DFT results

r²SCAN run on cubic double perovskite Ba2DyOsO6 finished: minimum osmium–oxygen bond distance d_min = 1.96 angstrom, minimum dysprosium–oxygen bond distance d_min = 2.22 angstrom, minimum barium–oxygen bond distance d_min = 2.96 angstrom
r²SCAN run on tetragonal Y2AuGe2 (space group P4/mbm) finished: nearest-neighbour Ge–Ge distance = 2.54 angstrom, minimum gold–germanium bond distance d_min = 2.78 angstrom, minimum yttrium–germanium bond distance d_min = 2.91 angstrom
r²SCAN run on monoclinic Nb2FeRuAs2 (space group Pm) finished: minimum niobium–iron bond distance d_min = 2.42 angstrom, minimum iron–arsenic bond distance d_min = 2.43 angstrom, minimum niobium–ruthenium bond distance d_min = 2.53 angstrom
r2SCAN+rVV10 run on MgHgSe2 (space group P-4m2) finished: minimum magnesium–selenium bond distance d_min = 2.56 angstrom, minimum mercury–selenium bond distance d_min = 2.66 angstrom
r2SCAN+U+rVV10 run on orthorhombic K2AgCuCl5 (space group Cmc21) finished: minimum copper–chlorine bond distance d_min = 2.24 angstrom, minimum silver–chlorine bond distance d_min = 2.61 angstrom, minimum potassium–chlorine bond distance d_min = 3.03 angstrom
r²SCAN run on monoclinic Ce6Ru2Pb (space group C2/m) finished: minimum cerium–ruthenium bond distance d_min = 2.27 angstrom, nearest-neighbour Ce–Ce distance = 2.69 angstrom, minimum cerium–lead bond distance d_min = 3.32 angstrom
r²SCAN run on rhombohedral Sr2Ag2Zn15 (space group R-3m) finished: nearest-neighbour Zn–Zn distance = 2.59 angstrom, minimum silver–zinc bond distance d_min = 2.77 angstrom, minimum strontium–silver bond distance d_min = 3.12 angstrom
r2SCAN+rVV10 run on monoclinic Na2USe3 (space group C2/m) finished: minimum uranium–selenium bond distance d_min = 2.83 angstrom, minimum sodium–selenium bond distance d_min = 2.91 angstrom
r2SCAN+rVV10 run on monoclinic Cm2BrCl5 (space group Pm) finished: minimum Cm–Cl interatomic distance = 2.84 angstrom, minimum Cm–Br interatomic distance = 2.99 angstrom
r²SCAN run on tetragonal CaMg6Si2 (space group P4/mmm) finished: nearest-neighbour Si–Si distance = 2.39 angstrom, minimum magnesium–silicon bond distance d_min = 2.72 angstrom, nearest-neighbour Mg–Mg distance = 3.09 angstrom, minimum calcium–silicon bond distance d_min = 3.31 angstrom
r²SCAN run on monoclinic BeAlH5 (space group C2/c) finished: minimum beryllium–hydrogen bond distance d_min = 1.42 angstrom, minimum aluminum–hydrogen bond distance d_min = 1.69 angstrom
r2SCAN+rVV10 run on K2TlCuCl4 (space group Cmcm) finished: minimum copper–chlorine bond distance d_min = 2.33 angstrom, minimum potassium–chlorine bond distance d_min = 2.95 angstrom, minimum thallium–chlorine bond distance d_min = 3.22 angstrom
r2SCAN+rVV10 run on trigonal NaAgPuCl6 (space group P-31c) finished: minimum plutonium–chlorine bond distance d_min = 2.61 angstrom, minimum silver–chlorine bond distance d_min = 2.72 angstrom, minimum sodium–chlorine bond distance d_min = 2.75 angstrom
r²SCAN run on monoclinic Pd2Pt3Al2 (space group C2/m) finished: minimum palladium–aluminum bond distance d_min = 2.57 angstrom, minimum platinum–aluminum bond distance d_min = 2.58 angstrom
r²SCAN run on tetragonal Y2AgIn (space group P4/mmm) finished: minimum yttrium–silver bond distance d_min = 3.14 angstrom, minimum yttrium–indium bond distance d_min = 3.26 angstrom
r²SCAN run on orthorhombic Y4InSn3 (space group Pmm2) finished: minimum indium–tin bond distance d_min = 2.94 angstrom, nearest-neighbour Sn–Sn distance = 3.01 angstrom, minimum yttrium–tin bond distance d_min = 3.10 angstrom, minimum yttrium–indium bond distance d_min = 3.15 angstrom
r²SCAN run on La2Cr2C3 (space group C2/m) finished: minimum chromium–carbon bond distance d_min = 1.88 angstrom, minimum lanthanum–carbon bond distance d_min = 2.63 angstrom
r2SCAN+rVV10 run on rhombohedral TlInAl2Br8 (space group R-3) finished: minimum aluminum–bromine bond distance d_min = 2.29 angstrom, minimum indium–bromine bond distance d_min = 3.33 angstrom, minimum thallium–bromine bond distance d_min = 3.55 angstrom
r2SCAN+rVV10 run on triclinic C16H17NO2 (space group P-1) finished: minimum carbon–hydrogen bond distance d_min = 1.08 angstrom, minimum carbon–oxygen bond distance d_min = 1.21 angstrom, nearest-neighbour C–C distance = 1.38 angstrom, minimum carbon–nitrogen bond distance d_min = 1.40 angstrom
r²SCAN run on Ti2Rh9Zn (space group P4/mmm) finished: minimum titanium–rhodium bond distance d_min = 2.66 angstrom, nearest-neighbour Rh–Rh distance = 2.69 angstrom, minimum rhodium–zinc bond distance d_min = 2.69 angstrom
r²SCAN run on cubic RbAcPd6O8 (space group Pm-3) finished: minimum palladium–oxygen bond distance d_min = 2.10 angstrom, minimum actinium–oxygen bond distance d_min = 2.52 angstrom, minimum rubidium–oxygen bond distance d_min = 2.63 angstrom
r²SCAN run on Hf4Zn2CN (space group P-3m1) finished: minimum hafnium–nitrogen bond distance d_min = 2.24 angstrom, minimum hafnium–carbon bond distance d_min = 2.26 angstrom, minimum hafnium–zinc bond distance d_min = 2.91 angstrom
r²SCAN run on orthorhombic LaEuPt2 (space group Amm2) finished: nearest-neighbour Pt–Pt distance = 2.94 angstrom, minimum europium–platinum bond distance d_min = 3.05 angstrom, minimum lanthanum–platinum bond distance d_min = 3.05 angstrom
r²SCAN run on tetragonal Y2Pd5Cu2Zn (space group P4/mbm) finished: minimum palladium–copper bond distance d_min = 2.50 angstrom, minimum yttrium–copper bond distance d_min = 2.66 angstrom, minimum palladium–zinc bond distance d_min = 2.75 angstrom